* rhombohedral Si5Ge3Sn2 in R3m, no. 160: PBEsol calculated band gap 0.0 eV
* Sb3As in R-3m, +3% biaxial strain in the (0001) plane, other dimensions held: PBE (remark: without LO-TO splitting) highest zone-center phonon 169 cm⁻¹
* trigonal Sr2ZrVS6 in P-3m1, no. 164: SevenNet-l3i5 (machine-learned potential) volume 24 Å³ per atom
* hexagonal GaAlBN3 in P63mc, no. 186: PET-OMat-S (machine-learned potential) (remark: doubtful: it includes the strain energy of another functional's geometry) formation energy -0.2 eV per atom